crystal & case & method & remark & min E$_{seg}$ vs. substitutional solute in bulk Si (E$_{seg}$ < 0: segregation favored) [eV] \\
\hline
As substituting for Si at the Σ5 (001) twist grain boundary in diamond-cubic Si & charge 0, one solute atom per 1.48 nm² & DFT-r2SCAN & not checked against measurements; a carrier is delocalized, so it depends on the cell's size & -0.28 \\